Computed values

monoclinic zirconium(IV) oxide (space group P21/c), (Nb_Zr + F_i) complex, charge +1, spin 1/2, about C1 symmetry, nucleus: Zr with 7 O at 2.07 to 2.29 Å and 1 F at 2.25 Å, 2.22 Å from the atom with the most spin by r2SCAN on HSE06 geometries (remark: a lower, rearranged state exists; the isotropic part lacks core polarization; in a test radical the isotropic part was over 25% off the all-electron value) -> axial ⁹¹Zr hyperfine coupling b (A∥ = a + 2b) -1.44 MHz